When Hf2Pt2ZnHg (C2/m, #12) is calculated with DFT (r2SCAN), the shortest Zn–neighbor distance in the first coordination shell is 2.696 angstrom and the maximum first-shell bond length around zinc is 3.227 angstrom.